- non-crystalline In-Zn oxide of metal composition In:Zn = 1:1, O atom (bonded to 2 In and 2 Zn at 1.97 to 2.25 Å), no defects, quench #6: r²SCAN (remark: such values missed their lab check; a learned potential made the glass) ¹⁷O quadrupolar coupling constant C_Q -1.49 MHz, quadrupole asymmetry parameter η 0.41
- TS2 of the aqueous Hf(OH)₃-OHf(OH)₃ + HF + H₃O⁺ reaction (Hf–O cleavage, cluster model of HfO₂), 3 further explicit waters, etchant at 1 mol/L, its parts already together, a path on which the metal first binds the new group; at this point: Hf-O breaks: ωB97M-V/SMD//B3LYP-D4 Wiberg bond order (WBO) of the hafnium–oxygen bond to the leaving group 0.12
- gas-phase dissociation CoCp(C2Me2)(CO) → CoCp(C2Me2) + CO, C2Me2: 2-butyne: PBE0-D3(BJ)//ωB97X-D3(BJ) (remark: not checked against measurements; the double hybrid and the other functionals disagree; a ground state's spin is unsure) D_0 0.80 eV
- the transition state of the gas-phase ligand exchange Pt(CH3)3Cp + SiH3N(CH3)2 → Pt(N(CH3)2)(CH3)2Cp + SiH3CH3, singlet path: ωB97X-D3(BJ) interatomic distance R(Pt-C) of the cleaving bond 2.31 Å, Pt-C Mayer bond order (breaking bond) 0.36, interatomic distance R(Si-N) of the cleaving bond 1.95 Å, Si-N Mayer bond order (breaking bond) 0.62, length of the developing platinum–nitrogen bond 2.12 Å, BO_Mayer(Pt–N) of the forming bond 0.39
- gaseous NbH3Cl2: ωB97X-D3(BJ) magnitude of the dipole moment 0.76 D
- Ni(100) with adsorbed O₂ and no other surface species or termination layer, non-dissociative adsorption, θ = 1.04 nm⁻²: r2SCAN+rVV10 (remark: at best metastable, as a reacted form is lower in r2SCAN+rVV10) q_ads (Bader, net) -0.92 e, work function change upon adsorption 0.59 eV, adsorbate magnetic moment, Hirshfeld spin analysis, magnitude 0.57 Bohr magnetons
- amorphous mixed oxide of indium, gallium and zinc in the atomic proportions 1:4:1, O atom (bonded to 1 In and 2 Ga; 3.83 Å from the defect) at interstitial H (charge -1; as H on metal; nearest metals In at 1.7 Å, Ga at 2.6 Å, In at 2.7 Å, Ga at 2.8 Å and Zn at 2.8 Å): HSE06 on r2SCAN geometries (remark: such values missed their lab check; a learned potential made the glass; usually not the lowest form at this charge) ¹⁷O quadrupolar coupling constant C_Q 6.74 MHz
- gas-phase dissociation Ru(vtms)(CO)4 → Ru(vtms)(CO)3 + CO, vtms: vinyltrimethylsilane: ωB97M-V//ωB97X-D3(BJ) (remark: not checked against measurements) D_0 1.19 eV
- unmodified ZrO₂(001) in the monoclinic phase, ordered monolayer of the carboxylic acid C5H10O2 (R-COOH → RCOO* + H*, R = butyl, H* on a surface anion), Γ = 2.48 molecules nm⁻², 2/cell: BEEF-vdW on rev-vdW-DF2 geometries (remark: not checked against measurements; the surface may rebuild to a lower form; includes a rearrangement of the surface) per-molecule reaction energy ΔEr (from the uncoated surface and gaseous reactant, ΔEr < 0 favorable) -2.09 eV
- inward diffusion of F at the Si/Ti-terminated Ti5Si3(0001) surface, the most weakly bound atom of an adsorbed layer of 10.4 F atoms/nm² (5 per cell), with the others left on the surface, from its most stable site on the surface to that up to 2.15 Å deep: BEEF-vdW + harmonic transition-state theory on rescaled rev-vdW-DF2 geometries and vibrations (remark: not checked against measurements; metastable, as a structure with one of the layer's atoms under the surface lies lower) log₁₀(k/s⁻¹) at 200 °C 2.6, log₁₀(k/s⁻¹) at 300 °C 4.4, log₁₀(k/s⁻¹) at 400 °C 5.6
- Y₂Si₂O₇ glass, one Kr atom, site of lowest insertion energy in one supercell, nearest atom of the unperturbed glass 2.43 Å from its center, tightest contact Kr–O 2.86 Å: r2SCAN on r2SCAN+rVV10 geometries (remark: not checked against measurements; a learned potential made the glass; bonds of the glass change) solution energy E_sol (gas-phase reference, negative = bound) 1.21 eV
- (10-14) surface of MnCl₂, reaction Mn* + PEt3(g) → Mn(PEt3)* at a top Mn atom (originally bonded to 5 Cl), lateral cell area of 1.58 nm²: RPBE//r2SCAN+rVV10 (remark: not checked against measurements) reaction energy of the ligand uptake step -0.41 eV
- Q³ α-cristobalite SiO₂(101) surface (4.9 SiOH nm⁻²), band of the Hf-Cl stretch of Cl bonded to Hf (2 modes per cell) at the reacting site after the step O-HfCl3* + MeNH2 → O-HfCl2(NHMe)* + HCl (earlier: HfCl4 binds at O-H and loses Cl as HCl), lateral cell size 1.6 nm²: rev-vdW-DF2 (remark: not checked against measurements; the product may have lower forms; less sure, as it couples to atoms that were held) infrared band strength per cell for out-of-plane polarisation 27 km/mol
- Ge on Si's site near the interface of SiO2 on Si0.75Ge0.25(001) strained to Si, z = 3.0 Å into a-SiO₂ (z = 0 at interface 1), bonding neighbors: 4 O: HSE06 (remark: one site in one model) total spin moment in charge state 0 0.00 Bohr magnetons, minimum bond length at the Ge atom (Ge–O bond), charge state 0 1.719 Å, intrinsic atomic orbital (IAO) partial charge of Ge in charge state 0 1.71 e
- zinc-blende cadmium telluride, Ag-Na pair (AgCd–NaCd), defect charge 0, Cs point symmetry: HSE06 at r2SCAN's lattice average Na–Te bond length (3 bonds of the defect Na, 64-site supercell, single k-point) 3.111 Å
- NH₂/H-terminated AlN(10-10) (one NH₂ on each surface Al, one H on each surface N), band of the torsion of NH2 bonded to Al (mixed with the wag of NH2 bonded to Al; one mode per cell) at the reacting site after the step N-H* + N-Hf(NH2)3* → (N)2Hf(NH2)2* + NH3 (earlier: HfCl4 binds at N-H and loses Cl as HCl, then NH3 replaces the grafted group's Cl with NH2, releasing HCl (three times)), lateral cell size 0.9 nm²: r2SCAN+rVV10 (remark: the product may have lower forms; less sure, as it couples to atoms that were held) harmonic vibrational frequency 591 cm⁻¹
- PtAl2 [Fm-3m], fluorite-type structure, in compression along [100], other stresses relaxed: r²SCAN (remark: past the first instability in r2SCAN) compressive Cauchy stress at a compressive strain of 12% 19.7 GPa, compressive Cauchy stress at a compressive strain of 14% 25.2 GPa, compressive Cauchy stress at a compressive strain of 16% 31.0 GPa, compressive Cauchy stress at a compressive strain of 18% 37.3 GPa, compressive Cauchy stress at a compressive strain of 20% 44.7 GPa, compressive Cauchy stress at a compressive strain of 22% 54.0 GPa
- zinc-blende GaAs [F-43m], Pd on Ga's site, charge 0, spin 3/2, about Td symmetry, nucleus: As with 3 Ga at 2.45 Å and 1 Pd at 2.46 Å, 2.46 Å from the atom with the most spin, mean of 4 alike: PBEsol on HSE06 geometries (remark: the ground state is unsure; the isotropic part lacks core polarization; in a test radical the isotropic part was over 25% off the all-electron value) isotropic part of the ⁷⁵As hyperfine interaction 56.9 MHz, axial hyperfine interaction parameter b for ⁷⁵As (where A∥ = a + 2b) 21.1 MHz
- near-interfacial N_i defect in the SiO₂-on-Si(001) structure (model #2), 1.3 Å on the Si side of interface 1, coordinated by 3 Si at charge +1 and by 3 Si at charge -1: HSE06 (remark: one site in one model; a metastable level; includes a wider rearrangement of the stack; the defect moves or rebonds away from this site; this method missed its lab check) vertical charge transition level above the Si VBM (charge 0 → -1) 1.16 eV, lattice relaxation energy following the vertical 0 → -1 transition 0.35 eV, vertical charge transition level above the Si VBM (charge -1 → 0) 0.51 eV, lattice relaxation energy following the vertical -1 → 0 transition 0.30 eV, ΔQ (0/-1) 3.0 amu^½ Å
- rock-salt magnesium oxide, Zn-for-Mg substitution (ZnMg), spin state with total moment 1 μB for defect charge +1 and 0 μB for defect charge 0: DD-r2SCAN + one-dimensional multiphonon theory with HSE06 coupling (remark: the carrier changes its orbital on the way; from an extrapolated curve; such values missed their lab check badly, and real capture can be far faster) direct MPE hole capture cross section at room temperature (initial charge 0) 2.3e-16 cm²
- N₂H₄* → 2 NH₂* on O-precovered Ru(10-15) (8.9 O/nm²), simulation cell of 1.35 nm² in the surface plane: r2SCAN+rVV10//rev-vdW-DF2 (remark: not checked against measurements; the layer rearranges into a higher form than its reference, and a lower one may exist; the search may have missed a lower arrangement of the layer) energy of reaction with all species adsorbed separately -0.79 eV
- the aqueous cleavage of the Si-O bond of Si(OSiH3)2(CH3)-OSiH3 (a cluster model of a low-k organosilicate) by water (helped by acetic acid), 3 further explicit waters, etchant at 1 mol/L, associative path: ωB97M-V/C-PCM//B3LYP-D4 (remark: this method missed its lab check; in ωB97M-V/SMD it lies below a neighboring minimum, so is no barrier from that side) Gibbs free energy of the first transition state (Si-O bond formation) relative to the separated reactants at 25 °C 80.4 kJ/mol
- In₂O₃ in the amorphous phase, O atom (bonded to 4 In; 3.74 Å from the defect) at interstitial H (charge -1; as a hydroxyl; nearest metals In at 2.5 Å, In at 2.6 Å, In at 2.7 Å, In at 2.8 Å and In at 2.9 Å): HSE06 on r2SCAN geometries (remark: such values missed their lab check; a learned potential made the glass; it may ionize in a larger cell; metals trap two of the electrons, and in HSE06 such forms are almost never as stable as charge +1; includes a lasting rearrangement of the glass) ¹⁷O quadrupolar coupling constant C_Q 2.53 MHz
- H interstitial near the interfaces of ZrO₂ on SiO₂ on Si(001), 2.4 Å into a-ZrO₂ from interface 2 (first SiO₂-ZrO₂ interface), bonded to 1 O for q = +1, to 2 Zr for q = -1: r²SCAN (remark: one site in one model; the H stays a proton, with its electrons on the stack's own atoms; not converged with the cell's size; the same calculation in HSE06 missed its lab check) U_eff (q = 0) -1.20 eV
- splitting of surface-bound cyclo[C(CO)CHCHCHCH] into the adsorbed fragments cyclo[CCHCHCHCH] and CO on rhodium (100): harmonic transition-state theory on r2SCAN+rVV10//rev-vdW-DF2 (remark: the same calculation in rev-vdW-DF2 missed its lab check on barriers) log10(kf/s⁻¹) at 200 °C 5.5, log10(kf/s⁻¹) at 300 °C 7.0, log10(kf/s⁻¹) at 400 °C 8.0, log10 of the reverse rate constant in s⁻¹ at 300 °C, per site at unit coverages 4.0, log10 of the fraction of gas-phase collisions with the surface that lead to reaction at 300 °C 0.0
- Na on W's site in amorphous Ni55W45, mean over sites: PBEsol on r2SCAN geometries (remark: not checked against measurements; a learned potential made the glass; only 1 site gave a value) site-substitution energy against elemental bulk Na and W 2.81 eV
- P-4m2 phase of InAlP₂ with beryllium substituted for 6.25% of its indium atoms (6.8×10²⁰ dopants per cm³), ordered alloy supercell, periodic charge-neutral doping, pristine r2SCAN lattice constants: r²SCAN (remark: not checked against measurements) SOC correction to EV − EF in a rigid-band model of the pristine host at equal hole density 0.025 eV
- V_O near the orthorhombic HfO₂(100)/amorphous SiO₂ interface, z = 3.3 Å into a-SiO₂ (z = 0 at interface 2), bonding neighbors: 2 Si: HSE06 (remark: one site in one model; shallow levels aren't counted) stable charge state with the Fermi level at the VBM of orthorhombic HfO₂ 2 e, stable charge q for EF at the CBM of orthorhombic HfO₂ 0.00 e
- one V adatom on 4H-polytype SiC(0001) with every top Si capped by one H: r2SCAN+rVV10 nearest-neighbour distance to H at the preferred adsorption site 1.92 Å, adatom height at the lowest-energy site, relative to the outermost atom of the clean surface 0.26 Å, net Bader charge at the lowest-energy adsorption site 0.63 e, adatom local spin magnetic moment, magnitude, by Hirshfeld analysis at the energetically most favourable site 3.70 Bohr magnetons
- rearranged form of bare monoclinic HfO2(001), then modified (added HCl: 0.9 per nm²), recoil ejection of Hf from the surface, kick along the outward normal to the Hf atom, which has 5 Hf-O and 1 Hf-Cl bonds to the surface and lies 1.97 Å below the highest atom, 1.06 nm² cell at 0 K, one trajectory after a recoil of 17.58 eV, the departing fragment being the kicked atoms with any ligands that hung on them, less any that have broken away: r2SCAN molecular dynamics (remark: may be off, as the trajectory didn't conserve energy well) greatest force pulling the departing fragment back 7.22 eV/Å, upward displacement of the departing fragment at the peak retarding force 2.71 Å
- β-Si₃N₄ (0001) covered by 6.0 F and 6.0 NH per square nanometre, C atom (bonded to 3 H and C; one of 2 alike) of intact adsorbed AlMe2(OiPr), at a coverage of 0.67/nm²: PBEsol ΔSCF on r2SCAN+rVV10 geometries (remark: its lab check passed, but had no case like this; at best metastable, as a reacted form is lower) C 1s binding energy (referenced to the vacuum level of the adsorbate-free surface, calibrated to one measured line) 289.51 eV
- HfS2 (P-3m1) with P on 2.08% of the S sites (6.2×10²⁰ cm⁻³), bulk layered crystal, periodic array of neutral dopants, at the undoped r2SCAN+rVV10 lattice, no spin-orbit coupling: LAK on r2SCAN+rVV10 geometries (remark: not checked against measurements) total spin moment per impurity 1 Bohr magnetons, μ(P) 0.34 Bohr magnetons, contribution of P's neighbours to the magnetic moment 0.02 Bohr magnetons